Simulation summary

compound, symmetry, method, result, lab value
LiCd2InSe4, Pmn21, r²SCAN, crystal density 4.98 g/cm³; E_hull (compound itself excluded from the hull) -1 meV/atom; cohesive energy (E_coh) 2.94 eV atom⁻¹, -
hexagonal titanium indium carbide Ti2InC, "P63/mmc, No. 194", r²SCAN, crystal density 6.15 g/cm³; E_hull (compound itself excluded from the hull) -43 meV/atom; cohesive energy (E_coh) 5.63 eV atom⁻¹; Fermi-level density of states 0.28 per eV per atom, density = 6.2 g/cm³ (theoretical density from lattice parameters)
trigonal sodium rhodium telluride NaRhTe2, "P-3m1, No. 164", r²SCAN+rVV10, crystal density 6.40 g/cm³; E_hull (compound itself excluded from the hull) 10 meV/atom; cohesive energy (E_coh) 3.68 eV atom⁻¹, -
cubic scandium thallium oxide Sc3TlO, "Pm-3m, No. 221", r²SCAN+rVV10, crystal density 6.84 g/cm³; E_hull (compound itself excluded from the hull) -24 meV/atom; cohesive energy (E_coh) 5.15 eV atom⁻¹; Fermi-level density of states 0.60 per eV per atom, -
monoclinic tin molybdenum oxide SnMoO2, "C2/m, No. 12", r²SCAN, crystal density 6.99 g/cm³, -
orthorhombic barium zinc oxide BaZn2O3, "Immm, No. 71", r²SCAN, crystal density 6.59 g/cm³; cohesive energy (E_coh) 4.28 eV atom⁻¹, -
Ca4CoNi2C5, C2/m, r²SCAN+rVV10, crystal density 3.55 g/cm³; E_hull (compound itself excluded from the hull) 17 meV/atom; cohesive energy (E_coh) 5.41 eV atom⁻¹, -
rhombohedral lithium tin selenide Li3Sn4Se8, "R-3m, No. 166", r²SCAN+rVV10, crystal density 5.41 g/cm³; E_hull (compound itself excluded from the hull) 32 meV/atom; cohesive energy (E_coh) 3.41 eV atom⁻¹; Fermi-level density of states 0.29 per eV per atom, -
Sc3Hf2Pb3, P63/mcm, r²SCAN, crystal density 9.77 g/cm³; E_hull (compound itself excluded from the hull) 31 meV/atom; cohesive energy (E_coh) 4.57 eV atom⁻¹; Fermi-level density of states 0.72 per eV per atom, -
In2Ga4O9, P-3c1, r²SCAN, crystal density 6.77 g/cm³; E_hull (compound itself excluded from the hull) 49 meV/atom; cohesive energy (E_coh) 4.71 eV atom⁻¹, -
monoclinic mercury zinc telluride HgZn2Te3, "Cc, No. 9", r²SCAN+rVV10, crystal density 6.57 g/cm³; E_hull (compound itself excluded from the hull) 4 meV/atom; cohesive energy (E_coh) 2.34 eV atom⁻¹, -
MgTiN2, R-3m, r²SCAN, crystal density 4.27 g/cm³; E_hull (compound itself excluded from the hull) -120 meV/atom; cohesive energy (E_coh) 5.56 eV atom⁻¹, -
hexagonal thulium indium antimonide Tm10In3Sb3, "P-62m, No. 189", r²SCAN+rVV10, crystal density 9.42 g/cm³; E_hull (compound itself excluded from the hull) -28 meV/atom; Fermi-level density of states 0.46 per eV per atom, -
hexagonal Ba-Ir compound Ba3Ir, "P63/mcm, No. 193", r²SCAN, crystal density 4.89 g/cm³; cohesive energy (E_coh) 3.50 eV atom⁻¹; Fermi-level density of states 0.77 per eV per atom, -
hexagonal Zr-In-Bi compound Zr10In3Bi3, "P-62m, No. 189", r²SCAN, crystal density 8.38 g/cm³; E_hull (compound itself excluded from the hull) -18 meV/atom; cohesive energy (E_coh) 4.86 eV atom⁻¹; Fermi-level density of states 0.54 per eV per atom, -
cubic strontium cadmium oxide Sr3CdO4, "Pm-3m, No. 221", r²SCAN, crystal density 5.65 g/cm³; E_hull (compound itself excluded from the hull) 39 meV/atom; cohesive energy (E_coh) 4.74 eV atom⁻¹, -
tetragonal Hf-Ga compound Hf2Ga, "I4/mcm, No. 140", r²SCAN, crystal density 12.06 g/cm³; E_hull (compound itself excluded from the hull) -10 meV/atom; cohesive energy (E_coh) 5.65 eV atom⁻¹; Fermi-level density of states 0.83 per eV per atom, -
orthorhombic LaSb3O9, "Cmcm, No. 63", r²SCAN, crystal density 6.25 g/cm³; E_hull (compound itself excluded from the hull) -60 meV/atom; cohesive energy (E_coh) 4.87 eV atom⁻¹, -
rhombohedral LiGe3SbTe5, "R3m, No. 160", r²SCAN, crystal density 5.82 g/cm³; E_hull (compound itself excluded from the hull) 50 meV/atom; cohesive energy (E_coh) 2.92 eV atom⁻¹, -
trigonal lanthanum oxyselenide, "P-3m1, No. 164", r²SCAN, crystal density 6.20 g/cm³; E_hull (compound itself excluded from the hull) -116 meV/atom; cohesive energy (E_coh) 6.61 eV atom⁻¹, -
Nb3C2, Fddd, r²SCAN, crystal density 7.66 g/cm³; E_hull (compound itself excluded from the hull) 19 meV/atom; cohesive energy (E_coh) 7.52 eV atom⁻¹; Fermi-level density of states 0.54 per eV per atom, -
triclinic calcium gadolinium oxide CaGd4O7, "P-1, No. 2", r²SCAN, crystal density 7.23 g/cm³; E_hull (compound itself excluded from the hull) 38 meV/atom; cohesive energy (E_coh) 6.77 eV atom⁻¹, -
Sm(OH)3, P63/m, r²SCAN+rVV10, crystal density 5.30 g/cm³; E_hull (compound itself excluded from the hull) -54 meV/atom, density = 5210 kg/m³ (hexagonal)
tetragonal ordered Hg0.25Zn0.75Te, "I-42m, No. 121", r²SCAN+rVV10, crystal density 6.36 g/cm³; E_hull (compound itself excluded from the hull) 5 meV/atom; cohesive energy (E_coh) 2.41 eV atom⁻¹, -